Computed values

zinc(II) selenide (No. 216), As_Se at the Se core of the 30° Shockley partial dislocation, Burgers vector 1/6⟨112⟩, line along ⟨110⟩, glide plane (111), lowest core structure found, one defect per 16.0 Å of line by r2SCAN => distance from As to its nearest atom (in the bulk, charge -1) 2.36 Å, Löwdin charge of As (in the bulk, charge -1) -1.46 e
silicon (No. 227), As interstitial at the 90° Shockley partial dislocation, Burgers vector 1/6⟨112⟩, line along ⟨110⟩, glide plane (111), core structure: glide set, with the double-period reconstruction, one defect per 15.4 Å of line by r2SCAN => distance from As to its nearest atom (at the core, charge 0) 2.33 Å, Löwdin charge of As (at the core, charge 0) -0.12 e, distance of its best site from the core's centre (charge 0) 0.6 Å, excess Voronoi volume of its best site in the clean core (charge 0) 0.2 %
indium(III) phosphide (No. 216), arsenic on the indium sublattice at the P-core 90° Shockley partial dislocation, Burgers vector 1/6⟨112⟩, line along ⟨110⟩, glide plane (111), core structure: glide set, with the double-period reconstruction, one defect per 16.7 Å of line by r2SCAN => distance from As to its nearest atom (at the core, charge 0) 2.36 Å, Löwdin charge of As (at the core, charge 0) 0.26 e, distance of its best site from the core's centre (charge 0) 2.5 Å, excess Voronoi volume of its best site in the clean core (charge 0) -0.1 %
gallium(III) arsenide (No. 216), substitutional As on the Ga site at the Ga core of the undissociated 60° dislocation, Burgers vector 1/2⟨110⟩, line along ⟨110⟩, glide plane (111), core structure: glide set, with a 5/7 ring and a single period, one defect per 16.0 Å of line by r2SCAN => distance from As to its nearest atom (at the core, charge 0) 2.41 Å, Löwdin charge of As (at the core, charge 0) 0.07 e, distance of its best site from the core's centre (charge 0) 0.9 Å, excess Voronoi volume of its best site in the clean core (charge 0) 16.6 %